Relaxed structures from a DFT study of Ta on Ti's site at the prismatic ⟨a⟩ edge dislocation in Ti (P63/mmc)

They can include metastable forms and reference structures, such as a clean host or a free molecule. Learned potentials proposed many of the starting structures, and made any amorphous part.

The defect in the dipole's cell (TaTi647), relaxed in PBEsol with the first 426 atoms held:
648
Lattice="39.0903 0 0 1.3669 30.2865 0 0 0 9.1859" pbc="T T T"
Ti 23.411 1.481 0.001
Ti 38.375 1.549 0.001
Ti 20.424 1.571 0.001
Ti 2.349 1.72 0.001
Ti 17.387 1.731 0.001
Ti 5.351 1.794 0.001
Ti 8.366 1.8 0.001
Ti 11.387 1.804 0.001
Ti 14.396 1.802 0.001
Ti 24.913 3.932 0.001
Ti 27.893 3.876 0.001
Ti 30.874 3.868 0.001
Ti 33.861 3.909 0.001
Ti 21.937 4.013 0.001
Ti 36.849 3.979 0.001
Ti 0.764 4.079 0.001
Ti 18.945 4.115 0.001
Ti 3.854 4.269 0.001
Ti 6.862 4.295 0.001
Ti 9.87 4.295 0.001
Ti 12.877 4.305 0.001
Ti 15.878 4.289 0.001
Ti 26.432 6.398 0.001
Ti 29.382 6.362 0.001
Ti 32.337 6.375 0.001
Ti 35.302 6.436 0.001
Ti 23.477 6.478 0.001
Ti 38.282 6.525 0.001
Ti 2.228 6.642 0.002
Ti 20.506 6.574 0.001
Ti 17.483 6.685 0.001
Ti 5.391 6.898 0.001
Ti 8.375 6.884 0.002
Ti 11.351 6.891 0.001
Ti 14.333 6.92 0.001
Ti 27.943 8.894 0.002
Ti 30.827 8.877 0.002
Ti 33.71 8.913 0.002
Ti 25.071 8.961 0.001
Ti 36.578 9 0.001
Ti 22.211 9.059 0.001
Ti 39.423 9.109 0.001
Ti 19.377 9.171 0.001
Ti 3.113 9.296 0.001
Ti 16.602 9.344 0.001
Ti 5.839 9.607 0.001
Ti 8.523 9.632 0
Ti 11.192 9.638 0.001
Ti 13.875 9.627 0
Ti 26.554 11.479 0.002
Ti 23.729 11.575 0.001
Ti 37.869 11.627 0.001
Ti 20.923 11.703 0.001
Ti 1.561 11.802 0.001
Ti 18.141 11.864 0.001
Ti 4.327 12.024 0.001
Ti 15.372 12.058 0
Ti 7.117 12.158 0
Ti 9.85 12.176 0
Ti 12.583 12.172 0
Ti 22.401 14.231 0.001
Ti 19.621 14.385 0.001
Ti 2.85 14.49 0
Ti 16.836 14.532 0
Ti 5.649 14.619 0
Ti 14.035 14.642 0
Ti 8.451 14.713 0
Ti 11.234 14.721 0
Ti 21.082 16.904 0.001
Ti 18.288 17.035 0.001
Ti 4.19 17.102 0
Ti 15.478 17.134 0
Ti 7.008 17.199 0
Ti 12.66 17.216 0
Ti 9.834 17.254 0
Ti 19.756 19.527 0.001
Ti 16.933 19.626 0.001
Ti 5.546 19.679 0
Ti 8.393 19.742 0
Ti 14.098 19.705 0
Ti 11.25 19.751 0
Ti 18.423 22.095 0.001
Ti 6.919 22.209 0
Ti 9.806 22.24 0
Ti 12.693 22.23 0
Ti 15.567 22.177 0
Ti 17.145 24.63 0.001
Ti 20.098 24.551 0.001
Ti 5.343 24.656 0.001
Ti 8.299 24.703 0.001
Ti 11.252 24.716 0.001
Ti 14.201 24.69 0
Ti 21.702 26.948 0.001
Ti 3.774 27.076 0.001
Ti 6.763 27.138 0.001
Ti 15.732 27.129 0.001
Ti 18.709 27.059 0.001
Ti 9.754 27.17 0.001
Ti 12.748 27.167 0.001
Ti 23.264 29.322 0.001
Ti 2.236 29.48 0.001
Ti 20.234 29.476 0.001
Ti 5.241 29.573 0.001
Ti 8.236 29.614 0.001
Ti 11.249 29.623 0.001
Ti 14.257 29.614 0.001
Ti 17.243 29.571 0.001
Ti 21.884 0.766 2.297
Ti 0.867 0.935 2.298
Ti 18.854 0.921 2.297
Ti 3.864 1.004 2.298
Ti 6.856 1.041 2.298
Ti 9.875 1.048 2.298
Ti 12.889 1.037 2.298
Ti 15.872 0.995 2.297
Ti 26.385 3.129 2.298
Ti 29.379 3.104 2.298
Ti 32.376 3.125 2.298
Ti 23.403 3.187 2.298
Ti 35.368 3.178 2.298
Ti 20.412 3.292 2.297
Ti 38.373 3.281 2.298
Ti 2.346 3.454 2.298
Ti 5.339 3.489 2.298
Ti 8.357 3.471 2.298
Ti 11.383 3.473 2.298
Ti 14.395 3.491 2.297
Ti 17.376 3.454 2.297
Ti 24.949 5.619 2.298
Ti 27.9 5.572 2.298
Ti 30.854 5.567 2.298
Ti 33.814 5.604 2.298
Ti 22 5.694 2.297
Ti 36.776 5.669 2.298
Ti 0.678 5.772 2.298
Ti 19.022 5.796 2.297
Ti 3.771 5.925 2.298
Ti 6.843 5.861 2.298
Ti 9.865 5.852 2.298
Ti 12.887 5.869 2.298
Ti 15.95 5.94 2.297
Ti 29.377 8.042 2.298
Ti 23.627 8.146 2.298
Ti 26.494 8.072 2.298
Ti 32.266 8.056 2.298
Ti 35.148 8.111 2.298
Ti 20.787 8.239 2.297
Ti 38.002 8.199 2.298
Ti 1.756 8.311 2.298
Ti 7.156 8.42 2.299
Ti 9.861 8.409 2.297
Ti 12.566 8.43 2.298
Ti 17.958 8.35 2.297
Ti 4.507 8.522 2.297
Ti 15.214 8.545 2.297
Ti 27.948 10.547 2.298
Ti 25.107 10.613 2.298
Ti 22.278 10.708 2.297
Ti 36.501 10.655 2.298
Ti 19.467 10.822 2.297
Ti 39.325 10.765 2.298
Ti 3.027 10.933 2.298
Ti 8.491 11.031 2.296
Ti 11.216 11.036 2.297
Ti 16.682 10.976 2.297
Ti 5.783 11.106 2.297
Ti 13.925 11.126 2.296
Ti 23.738 13.198 2.298
Ti 20.94 13.322 2.297
Ti 1.539 13.408 2.297
Ti 18.159 13.468 2.297
Ti 4.312 13.583 2.297
Ti 15.382 13.616 2.296
Ti 7.101 13.678 2.296
Ti 9.845 13.676 2.296
Ti 12.59 13.691 2.296
Ti 19.62 15.993 2.297
Ti 16.836 16.133 2.297
Ti 5.642 16.208 2.297
Ti 14.029 16.231 2.296
Ti 8.444 16.283 2.297
Ti 11.225 16.29 2.296
Ti 21.103 18.517 2.297
Ti 4.16 18.729 2.297
Ti 18.306 18.656 2.297
Ti 6.988 18.82 2.297
Ti 12.653 18.835 2.297
Ti 15.484 18.76 2.297
Ti 9.82 18.866 2.297
Ti 19.839 21.173 2.297
Ti 5.482 21.335 2.297
Ti 16.987 21.277 2.297
Ti 8.358 21.395 2.297
Ti 11.242 21.402 2.297
Ti 14.12 21.357 2.297
Ti 15.668 23.847 2.297
Ti 18.626 23.76 2.297
Ti 6.816 23.886 2.297
Ti 9.772 23.919 2.297
Ti 12.721 23.905 2.297
Ti 20.179 26.227 2.297
Ti 5.279 26.346 2.297
Ti 17.201 26.312 2.297
Ti 8.265 26.399 2.297
Ti 11.247 26.414 2.297
Ti 14.226 26.38 2.297
Ti 21.695 28.668 2.297
Ti 3.764 28.789 2.297
Ti 6.75 28.849 2.297
Ti 15.731 28.833 2.297
Ti 18.706 28.764 2.297
Ti 9.744 28.885 2.297
Ti 12.745 28.879 2.297
Ti 23.411 1.481 4.594
Ti 38.375 1.549 4.594
Ti 20.424 1.571 4.594
Ti 2.349 1.72 4.594
Ti 17.387 1.73 4.594
Ti 5.351 1.794 4.594
Ti 8.366 1.8 4.594
Ti 11.387 1.803 4.594
Ti 14.396 1.802 4.594
Ti 24.913 3.932 4.594
Ti 27.893 3.875 4.594
Ti 30.874 3.868 4.594
Ti 33.861 3.909 4.594
Ti 21.937 4.013 4.594
Ti 36.849 3.979 4.594
Ti 0.764 4.079 4.594
Ti 18.945 4.115 4.594
Ti 3.854 4.269 4.594
Ti 6.862 4.295 4.594
Ti 9.87 4.295 4.594
Ti 12.877 4.305 4.594
Ti 15.878 4.289 4.594
Ti 26.432 6.398 4.594
Ti 29.382 6.362 4.594
Ti 32.337 6.375 4.594
Ti 35.302 6.436 4.594
Ti 23.477 6.478 4.594
Ti 38.282 6.525 4.594
Ti 2.228 6.642 4.595
Ti 20.506 6.574 4.594
Ti 17.483 6.685 4.594
Ti 5.39 6.898 4.594
Ti 8.375 6.884 4.595
Ti 11.351 6.89 4.594
Ti 14.332 6.92 4.594
Ti 27.943 8.894 4.594
Ti 30.827 8.877 4.595
Ti 33.71 8.913 4.595
Ti 25.071 8.961 4.594
Ti 36.578 9 4.594
Ti 22.211 9.059 4.594
Ti 39.423 9.109 4.594
Ti 19.377 9.171 4.594
Ti 3.113 9.296 4.594
Ti 16.602 9.344 4.594
Ti 5.839 9.607 4.594
Ti 8.523 9.632 4.593
Ti 11.192 9.638 4.594
Ti 13.875 9.628 4.593
Ti 26.554 11.479 4.594
Ti 23.729 11.575 4.594
Ti 37.869 11.626 4.594
Ti 20.923 11.703 4.594
Ti 1.561 11.802 4.594
Ti 18.142 11.864 4.594
Ti 4.327 12.024 4.593
Ti 15.372 12.058 4.593
Ti 7.117 12.158 4.593
Ti 9.85 12.176 4.593
Ti 12.583 12.172 4.593
Ti 22.401 14.23 4.594
Ti 19.621 14.385 4.594
Ti 2.85 14.49 4.593
Ti 16.836 14.532 4.593
Ti 5.649 14.619 4.593
Ti 14.035 14.642 4.593
Ti 8.451 14.714 4.593
Ti 11.234 14.721 4.593
Ti 21.082 16.904 4.594
Ti 18.288 17.035 4.594
Ti 4.19 17.102 4.593
Ti 15.478 17.134 4.593
Ti 7.008 17.199 4.593
Ti 12.66 17.216 4.593
Ti 9.834 17.254 4.593
Ti 19.756 19.527 4.594
Ti 16.933 19.626 4.593
Ti 5.546 19.679 4.593
Ti 8.393 19.742 4.593
Ti 14.098 19.705 4.593
Ti 11.25 19.751 4.593
Ti 18.423 22.095 4.593
Ti 6.919 22.209 4.593
Ti 9.806 22.24 4.593
Ti 12.693 22.23 4.593
Ti 15.567 22.177 4.593
Ti 17.145 24.63 4.593
Ti 20.098 24.551 4.594
Ti 5.343 24.656 4.594
Ti 8.299 24.703 4.593
Ti 11.252 24.716 4.593
Ti 14.201 24.69 4.593
Ti 21.702 26.948 4.594
Ti 3.774 27.076 4.594
Ti 6.763 27.138 4.594
Ti 15.732 27.129 4.594
Ti 18.709 27.059 4.594
Ti 9.754 27.17 4.594
Ti 12.748 27.167 4.594
Ti 23.264 29.322 4.594
Ti 2.236 29.48 4.594
Ti 20.234 29.476 4.594
Ti 5.241 29.573 4.594
Ti 8.236 29.614 4.594
Ti 11.249 29.623 4.594
Ti 14.257 29.615 4.594
Ti 17.243 29.571 4.594
Ti 21.884 0.766 6.89
Ti 0.867 0.935 6.891
Ti 18.854 0.92 6.89
Ti 3.864 1.004 6.89
Ti 6.856 1.041 6.891
Ti 9.875 1.048 6.891
Ti 12.889 1.037 6.89
Ti 15.872 0.995 6.89
Ti 26.385 3.129 6.891
Ti 29.379 3.104 6.891
Ti 32.376 3.125 6.891
Ti 23.403 3.187 6.89
Ti 35.368 3.178 6.891
Ti 20.412 3.292 6.89
Ti 38.373 3.281 6.891
Ti 2.346 3.454 6.891
Ti 5.339 3.489 6.891
Ti 8.357 3.471 6.891
Ti 11.383 3.473 6.891
Ti 14.395 3.491 6.89
Ti 17.376 3.454 6.89
Ti 24.949 5.619 6.891
Ti 27.901 5.572 6.891
Ti 30.854 5.567 6.891
Ti 33.814 5.604 6.891
Ti 22 5.694 6.89
Ti 36.776 5.669 6.891
Ti 0.678 5.773 6.891
Ti 19.022 5.796 6.89
Ti 3.771 5.925 6.891
Ti 6.843 5.861 6.89
Ti 9.865 5.852 6.891
Ti 12.887 5.869 6.891
Ti 15.95 5.94 6.89
Ti 29.377 8.042 6.891
Ti 23.627 8.146 6.891
Ti 26.494 8.072 6.891
Ti 32.266 8.056 6.891
Ti 35.148 8.111 6.891
Ti 20.787 8.239 6.89
Ti 38.002 8.199 6.891
Ti 1.756 8.311 6.891
Ti 7.156 8.42 6.893
Ti 9.861 8.409 6.89
Ti 12.566 8.43 6.89
Ti 17.958 8.35 6.89
Ti 4.507 8.522 6.89
Ti 15.214 8.545 6.89
Ti 27.948 10.547 6.891
Ti 25.107 10.613 6.891
Ti 22.278 10.708 6.89
Ti 36.501 10.655 6.891
Ti 19.467 10.822 6.89
Ti 39.325 10.765 6.891
Ti 3.027 10.933 6.891
Ti 8.491 11.031 6.889
Ti 11.216 11.037 6.89
Ti 16.682 10.977 6.89
Ti 5.783 11.106 6.89
Ti 13.925 11.126 6.889
Ti 23.738 13.198 6.891
Ti 20.94 13.322 6.89
Ti 1.539 13.408 6.89
Ti 18.159 13.468 6.89
Ti 4.312 13.583 6.89
Ti 15.382 13.616 6.889
Ti 7.101 13.678 6.889
Ti 9.845 13.676 6.89
Ti 12.59 13.691 6.889
Ti 19.62 15.993 6.89
Ti 16.835 16.133 6.89
Ti 5.642 16.209 6.89
Ti 14.029 16.231 6.89
Ti 8.444 16.283 6.89
Ti 11.226 16.29 6.89
Ti 21.103 18.517 6.89
Ti 4.16 18.729 6.89
Ti 18.306 18.656 6.89
Ti 6.988 18.82 6.89
Ti 12.653 18.835 6.89
Ti 15.484 18.76 6.89
Ti 9.82 18.866 6.89
Ti 19.839 21.173 6.89
Ti 5.482 21.335 6.89
Ti 16.987 21.277 6.89
Ti 8.358 21.395 6.89
Ti 11.242 21.402 6.89
Ti 14.12 21.357 6.89
Ti 15.668 23.847 6.89
Ti 18.626 23.76 6.89
Ti 6.816 23.886 6.89
Ti 9.772 23.919 6.89
Ti 12.721 23.905 6.89
Ti 20.179 26.227 6.89
Ti 5.279 26.346 6.89
Ti 17.201 26.312 6.89
Ti 8.265 26.399 6.89
Ti 11.247 26.414 6.89
Ti 14.226 26.38 6.89
Ti 21.695 28.668 6.89
Ti 3.764 28.789 6.89
Ti 6.75 28.849 6.89
Ti 15.731 28.832 6.89
Ti 18.706 28.764 6.89
Ti 9.744 28.885 6.89
Ti 12.745 28.879 6.89
Ti 26.39 1.419 0.001
Ti 29.387 1.386 0.002
Ti 32.386 1.411 0.001
Ti 35.376 1.467 0.001
Ti 29.385 11.418 0.002
Ti 32.225 11.429 0.002
Ti 35.056 11.507 0.001
Ti 27.993 14.012 0.001
Ti 30.79 13.967 0.001
Ti 33.587 14.028 0.001
Ti 25.19 14.101 0.001
Ti 36.385 14.144 0.001
Ti 39.161 14.313 0.001
Ti 26.633 16.625 0.001
Ti 29.411 16.563 0.001
Ti 32.144 16.569 0.001
Ti 34.921 16.656 0
Ti 23.858 16.758 0.001
Ti 37.691 16.822 0.001
Ti 1.382 16.985 0.001
Ti 28.067 19.151 0.001
Ti 30.777 19.227 0.002
Ti 25.326 19.258 0.001
Ti 36.201 19.306 0.002
Ti 22.557 19.406 0.001
Ti 38.984 19.47 0.001
Ti 2.712 19.584 0.001
Ti 34.732 21.773 0.006
Ti 24.057 21.886 0.001
Ti 29.381 21.853 0.003
Ti 37.468 21.929 0.002
Ti 1.202 22.044 0.001
Ti 21.251 21.999 0.001
Ti 4.047 22.138 0.001
Ti 26.222 24.338 0.001
Ti 29.279 24.419 0
Ti 32.338 24.438 0.003
Ti 35.378 24.361 0.002
Ti 23.089 24.453 0.001
Ti 38.479 24.479 0
Ti 2.381 24.581 0.001
Ti 24.741 26.786 0.001
Ti 27.735 26.784 0.001
Ti 30.768 26.804 0.002
Ti 33.811 26.798 0.001
Ti 36.806 26.805 0.001
Ti 39.86 26.966 0.001
Ti 29.245 29.227 0.001
Ti 32.275 29.227 0.001
Ti 26.248 29.256 0.001
Ti 35.28 29.261 0.002
Ti 38.273 29.319 0.001
Ti 24.875 0.684 2.297
Ti 27.872 0.657 2.298
Ti 30.893 0.658 2.299
Ti 33.898 0.69 2.299
Ti 36.901 0.77 2.298
Ti 30.804 10.533 2.298
Ti 33.661 10.57 2.298
Ti 29.373 13.036 2.297
Ti 32.21 13.048 2.299
Ti 26.55 13.103 2.298
Ti 35.033 13.133 2.297
Ti 37.844 13.248 2.297
Ti 30.78 15.536 2.297
Ti 27.98 15.592 2.298
Ti 33.585 15.609 2.296
Ti 25.183 15.694 2.297
Ti 36.38 15.739 2.298
Ti 22.397 15.834 2.297
Ti 39.159 15.913 2.297
Ti 2.841 16.089 2.296
Ti 29.408 18.079 2.295
Ti 32.136 18.075 2.304
Ti 26.637 18.162 2.297
Ti 34.906 18.201 2.298
Ti 23.873 18.344 2.298
Ti 37.667 18.416 2.296
Ti 1.35 18.601 2.297
Ti 28.098 20.607 2.306
Ti 30.754 20.625 2.297
Ti 33.398 20.636 2.287
Ti 25.398 20.857 2.299
Ti 36.112 20.918 2.299
Ti 22.651 21.05 2.297
Ti 38.877 21.117 2.299
Ti 2.62 21.238 2.297
Ti 27.799 23.341 2.298
Ti 30.784 23.388 2.288
Ti 33.763 23.365 2.299
Ti 24.655 23.554 2.296
Ti 36.909 23.599 2.299
Ti 21.612 23.662 2.297
Ti 39.955 23.715 2.298
Ti 3.852 23.811 2.297
Ti 26.25 25.973 2.297
Ti 29.254 25.976 2.298
Ti 32.272 25.993 2.305
Ti 35.282 25.994 2.298
Ti 23.174 26.124 2.298
Ti 38.372 26.163 2.297
Ti 2.291 26.267 2.298
Ti 24.735 28.514 2.297
Ti 27.734 28.47 2.298
Ti 30.754 28.48 2.297
Ti 33.783 28.481 2.299
Ti 36.789 28.532 2.299
Ti 39.849 28.696 2.298
Ti 26.39 1.42 4.594
Ti 29.386 1.387 4.594
Ti 32.386 1.41 4.594
Ti 35.376 1.466 4.594
Ti 29.386 11.418 4.595
Ti 32.225 11.427 4.594
Ti 35.055 11.507 4.594
Ti 27.994 14.011 4.594
Ti 30.788 13.966 4.594
Ti 33.588 14.027 4.594
Ti 25.19 14.101 4.594
Ti 36.385 14.142 4.594
Ti 39.161 14.313 4.594
Ti 26.631 16.624 4.594
Ti 29.412 16.567 4.594
Ti 32.146 16.561 4.594
Ti 34.919 16.655 4.594
Ti 23.859 16.757 4.594
Ti 37.691 16.822 4.594
Ti 1.382 16.985 4.594
Ti 28.067 19.142 4.594
Ti 30.765 19.219 4.595
Ti 33.466 19.159 4.593
Ti 25.331 19.261 4.594
Ti 36.206 19.303 4.594
Ti 22.558 19.407 4.594
Ti 38.985 19.467 4.594
Ti 2.711 19.584 4.593
Ti 26.774 21.737 4.592
Ti 34.731 21.749 4.602
Ti 24.058 21.888 4.594
Ti 29.417 21.856 4.597
Ti 32.092 21.853 4.593
Ti 37.461 21.929 4.595
Ti 1.201 22.044 4.594
Ti 21.251 21.999 4.594
Ti 4.047 22.138 4.594
Ti 26.21 24.341 4.594
Ti 35.354 24.349 4.593
Ti 29.258 24.417 4.593
Ti 32.29 24.418 4.595
Ti 23.088 24.453 4.594
Ti 38.476 24.479 4.595
Ti 2.381 24.581 4.594
Ti 24.741 26.788 4.594
Ti 27.732 26.785 4.594
Ti 30.758 26.805 4.594
Ti 33.803 26.786 4.595
Ti 36.8 26.797 4.594
Ti 39.858 26.965 4.594
Ti 29.244 29.229 4.594
Ti 32.272 29.223 4.594
Ti 26.247 29.258 4.594
Ti 35.277 29.257 4.594
Ti 38.272 29.317 4.594
Ti 24.876 0.684 6.891
Ti 27.872 0.657 6.891
Ti 30.893 0.658 6.89
Ti 33.898 0.689 6.89
Ti 36.9 0.77 6.89
Ti 30.805 10.533 6.891
Ti 33.661 10.57 6.891
Ti 29.373 13.036 6.892
Ti 32.21 13.048 6.89
Ti 26.55 13.102 6.891
Ti 35.034 13.133 6.891
Ti 37.844 13.248 6.891
Ti 30.78 15.536 6.891
Ti 27.979 15.592 6.89
Ti 33.584 15.609 6.892
Ti 25.183 15.694 6.891
Ti 36.38 15.739 6.89
Ti 22.397 15.834 6.89
Ti 39.159 15.913 6.89
Ti 2.841 16.089 6.89
Ti 29.407 18.078 6.893
Ti 32.136 18.074 6.882
Ti 26.637 18.162 6.891
Ti 34.907 18.202 6.888
Ti 23.873 18.344 6.889
Ti 37.666 18.416 6.891
Ti 1.35 18.601 6.89
Ti 28.098 20.607 6.881
Ti 30.754 20.625 6.892
Ti 33.398 20.637 6.895
Ti 25.397 20.857 6.888
Ti 36.114 20.915 6.893
Ti 22.651 21.05 6.89
Ti 38.877 21.118 6.89
Ti 2.619 21.238 6.89
Ti 27.799 23.341 6.889
Ti 30.785 23.388 6.898
Ti 33.764 23.368 6.89
Ti 24.655 23.554 6.892
Ti 36.906 23.598 6.888
Ti 21.612 23.662 6.89
Ti 39.956 23.714 6.89
Ti 3.852 23.811 6.89
Ti 26.25 25.973 6.891
Ti 29.254 25.976 6.889
Ti 32.27 25.993 6.883
Ti 35.283 25.992 6.889
Ti 23.174 26.124 6.89
Ti 38.373 26.163 6.891
Ti 2.291 26.267 6.89
Ti 24.735 28.514 6.891
Ti 27.733 28.47 6.89
Ti 30.755 28.479 6.891
Ti 33.784 28.482 6.889
Ti 36.788 28.532 6.89
Ti 39.85 28.696 6.89
Ti 33.468 19.154 9.184
Ti 26.764 21.726 9.184
Ta 32.058 21.873 9.185
